| Crystal | Space group | System | Method | Calculated band gap [eV] | measured |
|---|---|---|---|---|---|
| PdNiTe4 | P2/m | - | N12-SX | 0.00 | - |
| GeO2 | Fddd | - | GLLB-SC | 4.66 | GeO2 (rutile, P42/mnm): band gap = 4.68 eV |
| V2Ta | P-3m1 | in the unit cell of V2W | HSE06 | 0.00 | unstrained V2Ta (C-15, Fd-3m): band gap = 0 eV (a metal, no gap) |
| SrPdBr6 | R-3 | - | HSE06 | 1.77 | - |
| RuZnGaAl | F-43m | - | optB88-vdW | 0.00 | - |
| LaMnSi3 | I4mm | - | HSE06 | 0.00 | - |
| PbCd4S3Se2 | C2/m | - | r2SCAN0+SOC | 1.80 | - |
| Fe2P-type Pt2Ge | - | - | HSE06 | 0.00 | - |
| CdAlSbS | R3m | - | HSE06 | 1.02 | - |
| LaCuSe2 | R-3m | - | rev-vdW-DF2 | 1.82 | - |
| Sc6Co2Ni3Pt | I4mm | - | HISS | 0.00 | - |
| TiSiC2 | Pmc21 | - | B3LYP | 1.79 | - |
| YAsTe | P4/nmm | pressurized to 4.5 GPa | HSE06 | 0.00 | - |
| SnGeSi4 | P3m1 | at 2 GPa | TM | 0.00 | - |
| NbOClBr2 | C2 | -1.6% uniaxial strain parallel to [100] | HSE06+D3(BJ) | 3.19 | - |
| W3Ge | P4/mmm | on the lattice of V3Ge | r2SCAN | 0.00 | - |